melt-quenched amorphous (ZrO2)0.63(SrO)0.37 by r2SCAN with HSE06's shift (remark: a learned potential made the glass) => calculated Tauc gap 5.22 eV, refractive index at 633 nm 1.999
melt-quenched amorphous Ga14Ge22Te64 (at.%) by r2SCAN with HSE06's shift (remark: a learned potential made the glass; this method failed a lab check: Tauc gap, between like materials) => calculated Tauc gap 0.650 eV
melt-quenched amorphous (ZrO2)0.55(HfO2)0.45 by r2SCAN with HSE06's shift (remark: a learned potential made the glass) => calculated Tauc gap 5.14 eV, refractive index at 633 nm 2.131
melt-quenched amorphous (SiO2)0.824(P2O5)0.176 by r2SCAN with HSE06's shift (remark: a learned potential made the glass) => calculated Tauc gap 7.81 eV, refractive index at 633 nm 1.502